First-principles data

formula  space group  case  theory  remark  result
wurtzite-derived ZnSiN2  -  In-for-Zn substitution (In_Zn), 1 out of 8  r2SCAN+D4  -  substitution energy E_sub 3.20 eV
PtAu15  P-6m2, hexagonal  -  DFT-PBEsol  -  E_f 0.01 eV per atom
RbLaW2O8  C2/m, monoclinic  S-for-O substitution (S_O) (site 4 of 5), 1 out of 16  DFT-PBEsol  -  theoretical largest energy gap near the Fermi level 2.640 eV; theoretical HOMO-LUMO energy gap ΔEHL 2.640 eV
Y5PdIn4  P4/mmm, tetragonal  (110)-oriented surface, 7.4 Å thick layer  hybrid DFT (HSE06)  -  theoretical band-gap energy 0.00 eV
HgZnTe2  Pna21  (100) surface, 3.8 Å film  HISS  -  theoretical minimum direct band gap 2.476 eV
kagome-staircase Ni3V2O8  -  Fe-for-Ni substitution (Fe_Ni) (site 2 of 2), 1 out of 6  DFT-PBEsol  -  net spin magnetization integrated over the cell 14 Bohr magnetons; highest spin magnetic moment among all atomic sites 3.543 Bohr magnetons
V6RhPt  Pm-3, cubic  Fe-for-Rh substitution (Fe_Rh), 1 out of 4  DFT-PBEsol  -  D(E) averaged from about 0.4 eV below to about 0.4 eV above EF 1.073 states/eV per atom
FeAl  Pm-3m  Ta substituting for Fe, 1 in 16  DFT (r2SCAN)  doubtful  substitution energy E_sub -1.87 eV